Computed values

orthorhombic Si$_4$C$_3$Ge in Pmm2, at 3 GPa | r2SCAN | average DOS within approximately ±0.2 eV of the Fermi level: 0.094 states/eV per atom
hexagonal vanadium monosulfide (VS) in P$\bar{6}$m2 | r2SCAN | average DOS within approximately ±0.2 eV of the Fermi level: 0.732 states/eV per atom | mean magnitude of the group velocity on the Fermi surface: 3.543 10⁵ m/s | G$_{Hill}$: 129.1 GPa | Hill-averaged Young's modulus: 311.7 GPa | c$_{11}$: 318.6 GPa | c$_{12}$: 89.21 GPa
tetragonal SrMgGa$_3$ in I$\bar{4}$m2, on the lattice of SrMgAl3 | r2SCAN | average DOS within approximately ±0.2 eV of the Fermi level: 0.251 states/eV per atom
Sc3Se2P2 in C2/m | PBEsol | average DOS within approximately ±0.2 eV of the Fermi level: 0.396 states/eV per atom | G$_{Hill}$: 31.26 GPa | Hill-averaged Young's modulus: 79.87 GPa | Poisson's ratio ν$_H$ in the Hill approximation: 0.278 | polycrystalline longitudinal sound velocity: 5.050 km/s | speed of sound (shear waves, polycrystal): 2.801 km/s
tetragonal Mg$_2$La$_2$Sb$_2$N in I4/mmm | PBEsol | average DOS within approximately ±0.2 eV of the Fermi level: 0.355 states/eV per atom | G$_{Hill}$: 39.64 GPa | Hill-averaged Young's modulus: 98.96 GPa | c$_{11}$: 113.7 GPa | c$_{12}$: 60.21 GPa | c$_{13}$: 24.71 GPa
NiSi in Pmmn | WC | average DOS within approximately ±0.2 eV of the Fermi level: 0.277 states/eV per atom | mean magnitude of the group velocity on the Fermi surface: 5.791 10⁵ m/s
tetragonal ScPd$_2$Ag in P4/mmm | WC | average DOS within approximately ±0.2 eV of the Fermi level: 0.398 states/eV per atom | mean magnitude of the group velocity on the Fermi surface: 2.323 10⁵ m/s
tetragonal RuZn$_2$ in P4/mmm | LDA (remark: doubtful) | average DOS within approximately ±0.2 eV of the Fermi level: 0.645 states/eV per atom | mean magnitude of the group velocity on the Fermi surface: 3.646 10⁵ m/s
cubic LaYRu$_4$ in F$\bar{4}$3m | vdW-DF-cx | average DOS within approximately ±0.2 eV of the Fermi level: 1.283 states/eV per atom
monoclinic CGeSi in C2/m | SOGGA | average DOS within approximately ±0.2 eV of the Fermi level: 0.079 states/eV per atom
Sc2HfZnN in P4/mmm | r2SCAN | average DOS within approximately ±0.2 eV of the Fermi level: 0.362 states/eV per atom | orientationally averaged unscreened plasma frequency: 3.260 eV | ω$_p$ (basal plane): 2.916 eV | Drude ħω_p (c-axis component): 3.857 eV | direction-averaged resistivity scaling figure of merit (ρ$_{0λ}$): 20.10 10⁻¹⁶ Ω m² | basal-plane ρλ: 24.17 10⁻¹⁶ Ω m²
tetragonal CdAg in I4$_1$/amd, on the lattice of AuAg | HSE06 | average DOS within approximately ±0.2 eV of the Fermi level: 0.256 states/eV per atom | mean magnitude of the group velocity on the Fermi surface: 14.24 10⁵ m/s
rhombohedral Co$_3$PdSi$_4$ in R3 | HSE06 | average DOS within approximately ±0.2 eV of the Fermi level: 0.314 states/eV per atom
B2 cobalt monosilicide, +6.75% shear strain between [001] and [110] | r2SCAN | average DOS within approximately ±0.2 eV of the Fermi level: 0.542 states/eV per atom | mean magnitude of the group velocity on the Fermi surface: 2.404 10⁵ m/s | near-E$_F$ spin polarization: -66.99 % | largest atomic spin magnetic moment: 0.955 Bohr magnetons | strain-induced change in total energy: 15.71 meV per atom | shearing stress: 7.072 GPa
tetragonal EuAgSn$_3$ in I4mm | HSE06 | average DOS within approximately ±0.2 eV of the Fermi level: 0.264 states/eV per atom | near-E$_F$ spin polarization: 6.45 % | largest atomic spin magnetic moment: 7.041 Bohr magnetons
tetragonal Ba$_2$CuO$_2$F$_2$ in I4/mmm, +1.8% shear strain between [110] and [001] | WC | average DOS within approximately ±0.2 eV of the Fermi level: 0.109 states/eV per atom | strain-induced change in total energy: 0.414 meV per atom | shearing stress: 0.467 GPa
hexagonal Pt$_3$B in P6$_3$22 | optB88-vdW | average DOS within approximately ±0.2 eV of the Fermi level: 0.368 states/eV per atom
tetragonal MgCdPt$_2$In$_2$ in P$\bar{4}$m2, +2% biaxial strain in the (001) plane | WC | average DOS within approximately ±0.2 eV of the Fermi level: 0.428 states/eV per atom
tetragonal MgGa$_3$ in I4/mmm | PBEsol | average DOS within approximately ±0.2 eV of the Fermi level: 0.350 states/eV per atom | mean magnitude of the group velocity on the Fermi surface: 12.72 10⁵ m/s | orientationally averaged unscreened plasma frequency: 9.527 eV | ω$_p$ (basal plane): 9.568 eV | Drude ħω_p (c-axis component): 9.446 eV | direction-averaged resistivity scaling figure of merit (ρ$_{0λ}$): 7.483 10⁻¹⁶ Ω m²
monoclinic Nb$_2$Mo$_3$ in C2/m | r2SCAN | average DOS within approximately ±0.2 eV of the Fermi level: 0.541 states/eV per atom
monoclinic AuSn in P2$_1$/m | MS0 | average DOS within approximately ±0.2 eV of the Fermi level: 0.409 states/eV per atom | mean magnitude of the group velocity on the Fermi surface: 9.937 10⁵ m/s
tetragonal TaNi in P4/nmm, on the lattice of TaPd | HSE12s | average DOS within approximately ±0.2 eV of the Fermi level: 0.470 states/eV per atom | mean magnitude of the group velocity on the Fermi surface: 4.764 10⁵ m/s
orthorhombic PdSbAs in Pmn2$_1$ | HSE12 | average DOS within approximately ±0.2 eV of the Fermi level: 0.273 states/eV per atom
1T-silicon ditelluride, on the lattice of AsTe2 | r2SCAN+SOC | average DOS within approximately ±0.2 eV of the Fermi level: 0.571 states/eV per atom
Pd7Tl in I4/mmm | HSE06 | average DOS within approximately ±0.2 eV of the Fermi level: 0.818 states/eV per atom
hexagonal NbRh$_2$ in P6$_3$/mmc | r2SCAN+rVV10 | average DOS within approximately ±0.2 eV of the Fermi level: 0.960 states/eV per atom
rhombohedral Sb in R-3m, -3% biaxial strain in the (10-10) plane | r2SCAN+SOC | average DOS within approximately ±0.2 eV of the Fermi level: 0.080 states/eV per atom
trigonal Pt$_3$Ag$_2$ in P$\bar{3}$m1 | HSE06 | average DOS within approximately ±0.2 eV of the Fermi level: 0.505 states/eV per atom
MgTaCu4 in F-43m | LDA | average DOS within approximately ±0.2 eV of the Fermi level: 0.708 states/eV per atom
Hf3Se4Te2 in P3m1 | optPBE-vdW | average DOS within approximately ±0.2 eV of the Fermi level: 0.194 states/eV per atom
hexagonal Ta$_4$GeSiN$_2$ in P$\bar{6}$m2, on the lattice of V4GeSiN2 | r2SCAN | average DOS within approximately ±0.2 eV of the Fermi level: 0.492 states/eV per atom
HfZrS3Te in Cm, -0.75% biaxial strain in the (100) plane | LDA | average DOS within approximately ±0.2 eV of the Fermi level: 0.131 states/eV per atom